Calculated properties

Within DFT (r2SCAN), Ag4RuO5 (space group No. 2) is found to have a V/N of 13.7 A^3/atom. SrZnNiO3 (space group No. 47) was studied in r²SCAN+U, where its largest atomic magnetic moment equals 1.62 μB, its magnetisation μ0M equals 0.00 T and its energy of the lowest non-ferromagnetic order relative to the ferromagnetic state equals -76 meV per magnetic atom. Within r²SCAN+U, Mg4CoFe10O20 (space group No. 88) is found to have a crystal density of 4.53 g/cm3 and an E_compound − E_competing phases of 37 meV per atom. Li3MnN2 (space group No. 72) was studied in DFT (r2SCAN), where its heat of formation equals -0.60 eV/atom. Within DFT (r2SCAN), the (01-12) surface of BaIn2Pb2Sb2 (space group R-3m) is found to have an IP of 3.44 eV. NiGa2ZrN4 (space group No. 164) was studied in DFT (r2SCAN), where its largest atomic magnetic moment equals 1.31 μB, its magnetisation μ0M equals 0.02 T and its modulus of the electron spin polarization P(EF) equals 25 %. TaSi2N4 (space group No. 194) was studied in DFT (r2SCAN), where its calculated bandgap equals 0.41 eV. Co4Pd12S7 (100) (space group No. 217) was studied in DFT (r2SCAN), where its surface formation energy equals 1.24 J/m^2. Within DFT (r2SCAN), In3O4 (space group No. 1) is found to have a crystal density of 6.96 g/cm3, an E_compound − E_competing phases of 143 meV per atom, a cohesion energy of 4.27 eV/atom and an electronic density of states at the Fermi level N(EF) of 0.05 per eV per atom. Within r²SCAN+U, YNiCoO4 (space group No. 2) is found to have a heat of formation of -2.14 eV/atom. NiTi2NbN5 (space group No. 2) was studied in DFT (r2SCAN), where its largest atomic magnetic moment equals 1.42 μB, its magnetisation μ0M equals 0.00 T and its energy of the lowest non-ferromagnetic order relative to the ferromagnetic state equals -15 meV per magnetic atom. Ga5Ge2 (space group Pnma) (no spin) was studied in DFT (r2SCAN), where its crystal density equals 4.82 g/cm3 and its cohesion energy equals 3.11 eV/atom. Within r²SCAN+rVV10, Zr2CO6 (space group P-1) is found to have an E_compound − E_competing phases of 44 meV per atom. Within r²SCAN+rVV10, AuSbTeSe (space group P3m1) is found to have a crystal density of 7.77 g/cm3 and a cohesion energy of 2.99 eV/atom. KFe4N4 (space group No. 65) was studied in DFT (r2SCAN), where its heat of formation equals -0.04 eV/atom. NiVF4 (space group No. 113) was studied in r²SCAN+U, where its V/N equals 11.8 A^3/atom. Within DFT (r2SCAN), Nd3Tb3CrBiTe (space group No. 174) (remark: 4f moments left out) is found to have a largest atomic magnetic moment of 3.66 μB, a magnetisation μ0M of 0.05 T, a modulus of the electron spin polarization P(EF) of 20 % and an energy of the lowest non-ferromagnetic order relative to the ferromagnetic state of 109 meV per magnetic atom. Cu3Mg2F8 (space group No. 10) was studied in DFT (r2SCAN), where its V/N equals 12.1 A^3/atom. Within DFT (r2SCAN), KAl2SbO6 (space group No. 33) is found to have a crystal density of 4.06 g/cm3, an E_compound − E_competing phases of 32 meV per atom and a cohesion energy of 5.28 eV/atom. AlTa3N6 (space group No. 148) was studied in DFT (r2SCAN), where its total magnetic moment per atom equals 0.00 Bohr magnetons per atom. NbNi3P3 (space group No. 194) was studied in r²SCAN+rVV10, where its total magnetic moment per atom equals 0.00 Bohr magnetons per atom. Within DFT (r2SCAN), MnCo8 (space group No. 139) is found to have a modulus of rigidity (G) of 81 GPa and a modulus of elasticity in tension of 214 GPa. Within r²SCAN+rVV10, Sb4As2Te3 (space group No. 2) is found to have a V/N of 30.3 A^3/atom. SrLa2Fe2O7 (space group No. 107) was studied in r²SCAN+U, where its total magnetic moment per atom equals 0.00 Bohr magnetons per atom. LiMnO2 (space group No. 88) was studied in r²SCAN+U, where its bulk modulus K equals 116 GPa. Within DFT (r2SCAN), Sr5GeP2 (space group P21/c) is found to have a V/N of 33.1 A^3/atom. Cs8CrO5(N3)3F (space group C2) was studied in DFT (r2SCAN), where its crystal density equals 3.68 g/cm3, its E_compound − E_competing phases equals 20 meV per atom and its cohesion energy equals 3.89 eV/atom. Measurements on P (red, triclinic) find a formation enthalpy of -17.6 kJ/mol (298 K). P (space group C2/m) was studied in r²SCAN+rVV10, where its heat of formation equals 0.16 eV/atom. Within r²SCAN+U, La2Cu2O5 (space group No. 9) is found to have a crystal density of 6.74 g/cm3 and an E_compound − E_competing phases of 72 meV per atom. Al3MoO6 (space group No. 146) was studied in r²SCAN+U, where its largest atomic magnetic moment equals 1.73 μB, its magnetisation μ0M equals 0.00 T and its energy of the lowest non-ferromagnetic order relative to the ferromagnetic state equals -3 meV per magnetic atom. PtHfIrO6 (space group No. 31) was studied in r²SCAN+rVV10, where its crystal density equals 10.92 g/cm3, its E_compound − E_competing phases equals 30 meV per atom, its cohesion energy equals 5.98 eV/atom and its electronic density of states at the Fermi level N(EF) equals 0.16 per eV per atom. Within r²SCAN+rVV10, the (10-10) surface of AgInSe2 (space group P3m1) (remark: may be polar) is found to have a surface formation energy of 0.47 J/m^2.